HISS gives the H-decorated V_O near the interface of SiO2 on relaxed (unstrained) Si0.5Ge0.5(001) (distance from interface 1 into the amorphous SiO2: 0.0 Å) (remark: one site in one model; shallow levels aren't counted) an equilibrium trap charge state with the Fermi level at Ev of Si0.5Ge0.5 of 1 e and a q (EF at Si0.5Ge0.5 CBM) of -1 e.